Compound & Space group & Case & Theory & Average electron effective mass [m_0] \\
\hline
C$_2$H$_6$N$_4$Se$_2$ & P2$_1$/c, #14 & at a pressure of 1.5 GPa & DFT-LDA & 2.95 \\
CdMnSe$_2$ & Cm, #8 & (001)-plane biaxial strain: +1.6%, cell clamped out of plane & mBJ & 0.26 \\